First-principles data

Q: What does PET-MAD (a learned potential) give for Si hopping along O-Si⁴⁺-CH2(for O) at a rough Si(001)/SiO2 interface (around 32: Si-O-Si 163° and 128°) at +3.9% strain with charge +2?
A: The defect formation energy relative to the atom in c-Si and an equally charged host is 3.50 eV and the total-energy change for the migration step is -0.818 eV.

Task: estimate the PET-MAD (a learned potential) result for the Ir Σ19(331) GB with Si_i at site 1.
Answer: per-defect segregation energy -1.03 eV, grain boundary formation energy 0.287 J/m2 and GB expansion eGB 0.794 Å

Q: What does r2SCAN meta-GGA give for sample 23 of the Si/amorphous Ti₀.₅₀Si₀.₅₀ junction with Si replaced by Sn at site 3 of the film (neighbour shell of 5 Ti and 2 Si)?
A: The extra volume due to the impurity atom is 4.16 Å3, the energy change remaining after removal of the dopant is 0.00025 eV and the absolute residual ΔV after dopant removal is 0.12 Å3.

Q: What does the mean of r2SCAN and BEEF-vdW give for O₂ on a Ru(0001)-supported Rh monolayer precovered with 1/2 ML of oxygen?
A: The dissociation barrier of O₂ is 0.26 eV, the dissociative adsorption energy of O₂ is -1.25 eV and the work function before O₂ adsorption is 6.31 eV.

Task: estimate the r2SCAN meta-GGA result for C for Ge in the film (site 3, with 1 Ni and 3 Ge as neighbours) at a contact of amorphous Ni0.50Ge0.50 on Ge, sample 1.
Answer: extra volume due to the impurity atom -19.0 Å3, energy change remaining after removal of the dopant -0.025 eV and absolute residual ΔV after dopant removal 2.9 Å3

Q: What does r2SCAN (VASP, relaxed) give for the As-doped a-Ti₀.₅₀(Si,Ge)0.50/Si₀.₅Ge₀.₅ contact (sample 10, dopant on Ge site 4 in plane 2, next to 2 Ti, 2 Ge and 1 Si)?
A: The energy of segregation from the bulk is -0.784 eV, the electron SBH shift is -0.134 eV and the extra volume due to the impurity atom is -0.492 Å3.

Q: What does a tunnelling model on r2SCAN (VASP, relaxed, k points: 4) give for P for Si in plane 4 (site 1, with 4 Si as neighbours) at a contact of amorphous Co0.50Si0.50 on Si, sample 2?
A: The log base 10 of the area-specific contact resistance in Ω cm² is -9.45.

Task: estimate the OrbMol (a learned potential, on PBE0 structures) result for the GaF + H₃Ge–NHSiH₃ insertion reaction.
Answer: complex binding energy 26.67 kJ/mol, E(TS) − E(separated reactants) for insertion 110.79 kJ/mol and net energy change from reactants to products -57.00 kJ/mol